Formula & Symmetry & Case & Method & Remark & Result \\
\hline
(10-10)-oriented AlN with one Al–NH2 bond per surface Al and one N–H bond per surface N & - & etch step *Al + *NH2 + HCl(g) + H2O(g) → *Al-Cl + H2O(g) + NH3(g) (HCl turning NH2 into NH3, with H2O as the proton's relay), 0.93 nm² slab model & r²SCAN+rVV10 & the saddle covers only a later part of the step; so low a frequency is only rough & lower bound on the transition state's imaginary frequency 126 cm-1 \\
ordered Hf0.5Zr0.5O2 & Pc, No. 7 & Ti_Hf-Al_Zr, polar orthorhombic phase, Hf and Zr in alternate (001) planes, charge -2, spin 1/2, about C1 symmetry, nucleus: Ti with 6 O at 2.02 to 2.20 Å, part of the defect and with the most spin & DD-PBE0 on HSE06 geometries & not checked against measurements & quadrupole coupling eQVzz/h of ⁴⁷Ti 50.1 MHz \\
low-density amorphous InGaZnO4 (5.24 g/cm³) & - & O atom (neighbours Ga at 1.84 Å (which has 4 O), Zn at 1.85 Å (3 O), Zn at 1.90 Å (3 O); 2.82 Å from the defect) at an O vacancy (charge 0; the missing O was bonded to 1 In and 3 Zn; nearest metals Zn at 1.8 Å, In at 1.9 Å, Zn at 2.3 Å and Zn at 2.7 Å), spectrum broadened by 1 eV, photon energies calibrated using the experimental ZnO peak & LAK with a full core hole on r²SCAN geometries & such values missed their lab check; a learned potential made the glass & onset of the O K-edge absorption (where the cross-section reaches 0.25 Mb) 532.08 eV; centroid of the O K-edge absorption (over 528 to 548 eV) 538.65 eV; peak energy of the O K-edge absorption (1st of 4 peaks) 534.6 eV; peak energy of the O K-edge absorption (2nd of 4 peaks) 540.7 eV; peak energy of the O K-edge absorption (3rd of 4 peaks) 543.0 eV; peak energy of the O K-edge absorption (4th of 4 peaks) 545.4 eV \\
Hf_Si near the HfO2/Si(001) interface & - & 1.3 Å into the Si from interface 2, the lower (001) face of Si against HfO2, at a site bonded to 4 Si & r2SCAN & one site in one model; shallow levels aren't counted; includes a wider rearrangement of the stack; its depth differs with its charge & stable charge with the Fermi level at the VBM of Si 2 e; stable charge with the Fermi level at the CBM of Si 0.00 e \\
zinc-blende InP & F-43m & interstitial C, neutral, 2 unpaired electrons & r2SCAN & rough, as an atom is too loosely held to be harmonic & on-site force constant of C (softest direction) 1.9 eV/Å²; on-site force constant of C (intermediate direction) 14.9 eV/Å²; on-site force constant of C (stiffest direction) 29.3 eV/Å² \\
hydroxylated monoclinic HfO2(-111), with 2.3 terminal OH and 2.3 bridging OH per nm² & - & band of the O-H stretch of hydrogen-bonded OH bonded to two Hf (one mode per cell) at the reacting site before the step O-H* + AlMe3 → O-AlMe2* + CH4, 1.3 nm² cell & r²SCAN+rVV10 & not checked against measurements & infrared intensity (per cell, field normal to the surface) 38 km/mol \\
Mn segregated to the coincidence interface between Mo(110) and TiN(001) & - & one solute atom per 0.84 nm², with TiN strained -1.9% and -4.1% to fit a 12:10 surface-cell match at 26.2° rotation & r2SCAN & not checked against measurements; an idealized interface, with no sites tried inside the TiN; the fracture surfaces are metastable & free-surface segregation energy from a substitutional site in bulk Mo (negative if bound) (solute on the Mo fracture surface) -1.07 eV \\
amorphous hydrogenated silicon carbonitride (a-SiCN:H) containing 21 at.% hydrogen (Si46N32C26H28 model) & - & reaction Si-N + H2 → Si-H + H-N of one molecule with one Si-N bond, one representative scissile bond of 1.74 Å making angles of 90° and 129° at N, first shells: 2 N and 2 C around the attacked Si, 3 Si around the leaving N & rev-vdW-DF2 on r²SCAN+rVV10 geometries & not checked against measurements; the glass is a bond-switching model; this glass's gap and easiest reactions may be those of defects & energy of the molecule beside the bond before it reacts (relative to the free gas and the empty glass) 1.54 eV \\
H/Si(110) (H-capped everywhere but the reacting site) & - & band of the Si-Si stretch of SiH3 bonded to Si (mixed with the motion of the slab's own bonds; one mode per cell) at the reacting site after the step Si2H6(g) → SiH3* + SiH3* (at two bonded surface atoms (bare Si and bare Ge)), A_cell = 1.3 nm² & rev-vdW-DF2 & the product may have lower forms & mean length of the stretching bonds 2.371 Å \\
A-type lanthanum oxide & - & Sn_La, net spin moment: 1 μB for charge 0, 0 μB for charge -1 & r2SCAN & one charge is never the lowest (negative U); the host also self-traps holes; from an extrapolated curve; such barriers missed their lab check, and real ones can be far lower & classical capture barrier from the configuration-coordinate curves (hole capture at charge -1) 0.25 eV \\
W (tungsten) & Im-3m, No. 229 & N adatom on the (110) surface, unreconstructed vicinal (5 4 -1) surface, steps along [1-11], 11.6 Å terraces, one N per 8.2 Å of step, N at the step bonded to 2 step-foot, 1 terrace and 1 step-edge W & PBEsol & - & height above the unrelaxed step edge -0.92 Å; offset from the unrelaxed step edge towards the lower terrace 2.10 Å; shortest N-W distance 2.08 Å \\
amorphous In-Zn-O with In:Zn = 2:1 & - & In atom (bonded to 5 O; 3.31 Å from the defect) at interstitial H (charge +1; as a hydroxyl; nearest metals Zn at 2.4 Å, Zn at 2.5 Å, Zn at 2.5 Å, In at 2.8 Å and Zn at 2.9 Å) & LAK on r²SCAN geometries & such values missed their lab check, which had only other elements; a learned potential made the glass & quadrupole coupling C_Q of ¹¹⁵In -135 MHz \\
chlorinated α-Al2O3(0001), with 5.1 terminal Cl and 5.1 bridging OH per nm² & - & reaction O-H* + AlMe3 → O-AlMe2* + CH4 (first ligand exchange), 1.37 nm² cell & HSE06-D3(BJ)//r²SCAN+rVV10 & - & theoretical gap of the thin slab with its surface states (before the step) 6.88 eV; highest occupied level of the slab (before the step, relative to vacuum) -9.46 eV; lowest unoccupied level of the slab (before the step, relative to vacuum) -2.58 eV; theoretical gap of the thin slab with its surface states (after the step, with any gaseous product gone) 6.43 eV; highest occupied level of the slab (after the step, with any gaseous product gone, relative to vacuum) -8.64 eV; lowest unoccupied level of the slab (after the step, with any gaseous product gone, relative to vacuum) -2.21 eV \\
amorphous Ga-Zn-O with Ga:Zn = 1:1 & - & Zn atom (bonded to 4 O; 3.30 Å from the defect) at an O vacancy with one H 3.9 Å away (charge -1; as H on metal; the missing O was bonded to 3 Ga; the metals nearest to the vacant site are Ga at 1.3 Å, Ga at 1.5 Å, Zn at 1.8 Å, Zn at 3.2 Å and Zn at 3.3 Å) & r2SCAN & such values missed their lab check; a learned potential made the glass; metals trap two of the electrons & quadrupole coupling C_Q of ⁶⁷Zn 16.1 MHz; field-gradient asymmetry η 0.64 \\
(101)-oriented α-cristobalite SiO2 with a single-silanol surface concentration of 4.9 × 10¹⁴ cm⁻² & - & Sb atom (in C3H9ClSbSeSi; bonded to Cl and Se, and to O of the surface) of the adsorbed product of the step O-SbCl2* + Se(SiMe3)2 → O-SbCl(Se(SiMe3))* + SiMe3Cl (earlier: SbCl3 binds at O-H and loses Cl as HCl), adsorbed at a surface density of 0.61 × 10¹⁴ per cm² & r²SCAN+rVV10 & the product may have lower forms & bond length Sb-Cl 2.42 Å; bond length Sb-Se 2.56 Å; bond length Sb-O (to the surface) 1.96 Å; height above the adsorbate-free surface's top heavy atom 1.2 Å \\
glassy In2O3 & - & In atom (with a share of the trapped electrons; neighbours O at 2.15, 2.20, 2.20, 2.27 and 2.37 Å; nearest metal In at 2.82 Å; 2.1 Å from the defect) at an O vacancy with one H 2.6 Å away (charge -1; as H on metal; the missing O was bonded to 4 In; the metals nearest to the vacant site are In at 1.8 Å, In at 2.1 Å, In at 2.3 Å, In at 3.0 Å and In at 3.9 Å) & r2SCAN & not checked against measurements; a learned potential made the glass; it may ionize in a larger cell; metals trap two of the electrons, and in HSE06 such forms are almost never as stable as charge +1; without the cell's charged background, about 0.2 eV higher per unit of positive charge; with the core hole its sign may differ & initial-state In 1s binding-energy shift (relative to its element's mean in the defect-free film) 0.42 eV; initial-state In 1s binding-energy shift (relative to the same atom without the defect) 0.34 eV \\
bond-breaking step that turns adsorbed HN(CH3)2 into adsorbed N(CH3)2 plus hydrogen adatom on Co/Si-terminated CoSi2(110) & - & - & optB88-vdW//rev-vdW-DF2 & not checked against measurements & reaction energy (each species adsorbed separately) -0.19 eV \\
gas-phase oxidative addition of HBr to W(CO)5 to form WHBr(CO)5 & - & - & ωB97X-D3(BJ) & - & transition-state entropy at 298 K and 1 bar (relative to the separated reactants, singlet path, step 1 of 2) -136.3 J/(mol K); zero-point contribution to the transition-state enthalpy (relative to the separated reactants, singlet path, step 1 of 2) -1.8 kJ/mol \\
the reaction Ir(acac)(CO)2* → Ir(CO)2* + acac* on Ir(111) precovered with 5.0 O per nm² & - & 1.61 nm² cell, acac: acetylacetonate & rev-vdW-DF2 & this method missed its lab check on clean surfaces' barriers; only an estimate, as no saddle converged & activation barrier from the adsorbed reactant 1.07 eV; energy of the transition state relative to the gas-phase reactant -1.42 eV; energy of the transition state less that on the clean surface, both relative to the gas 0.40 eV \\
a regular Si-Si bond with added OH near the interface of SiO2 on Si0.75Ge0.25(001) strained to Si & - & 1.6 Å into the Si0.75Ge0.25 from interface 1 & TASK & one site in one model; one charge is only metastable; a lower structure may be missing; its depth differs with its charge; the same calculation in HSE06 missed its lab check & transition level above valence band of Si0.75Ge0.25 (+1/0) 1.14 eV \\
CH3O adsorbed on a (111) rhodium surface already carrying 1.9 acetylacetonate groups per square nanometer & - & 1.57 nm² cell, acac: acetylacetonate & rev-vdW-DF2 & this method missed its lab check on clean surfaces; the clean surface's cell may differ in width & change in adsorption energy from the clean surface (positive if weaker) -0.02 eV \\
N vacancy with added 2 H near the interface of pseudomorphic Al0.25Ga0.75N on GaN(0001) & - & 1.0 Å into the Al0.25Ga0.75N from interface 1, the Ga face, (0001), of GaN against Al0.25Ga0.75N & HSE06 & one site in one model; this method missed its lab check & isotropic Ga-69 hyperfine coupling of the atom with the most spin (charge state +2) 1041.1 MHz \\
wurtzite ZnO & P63mc & Tc on Zn's site, charge +2, spin 1/2, about Cs symmetry, nucleus: Tc with 5 O at 1.84 to 2.15 Å, part of the defect and with the most spin & HSE06 & the ground state is unsure & net spin on the atom (in its Voronoi cell) 0.816 electrons; net s spin on the atom (in its PAW sphere) 0.004 electrons; net d spin on the atom (in its PAW sphere) 0.775 electrons; net f spin on the atom (in its PAW sphere) 0.001 electrons \\
the reaction SiHCl3* → SiCl3* + H* on Si-terminated TaSi2(10-12) precovered with 15.7 F per nm² & - & 1.53 nm² cell & harmonic transition-state theory on RPBE//rev-vdW-DF2 & the layer has a lower arrangement that the search missed; the surface itself rearranges; counts from the reactant's rearranged layer; the top may be too high, as its layer is in a higher form than the reactant's; the search may have missed a lower arrangement of the layer; may include a further rebuilding of the surface; may be too fast, as any rise to the separated fragments isn't counted & log10 of the reaction probability per collision from the gas (300 °C, if the layer doesn't block it) -26.9 \\